Crystal, Case, Theory, Widest Cl–Mo–O angle [degrees]
gaseous MoCl5(OSiMe3)⁻, "doublet, anion of: pentachloro(trimethylsiloxo)molybdenum", ωB97X-D3(BJ), 172